Compound; Theory; Remark; Log10 of an upper bound on the high-pressure rate constant in s⁻¹ (200 °C); Log10 of an upper bound on the high-pressure rate constant in s⁻¹ (300 °C); Log10 of an upper bound on the high-pressure rate constant in s⁻¹ (400 °C)
gas-phase reaction Hf(SiMe3)(NMe2)3 → Hf(NMe2)3 + SiMe3; a collision-limit estimate on ωB97M-V//PBE0-D3(BJ); not checked against measurements; -12.6; -7.0; -3.0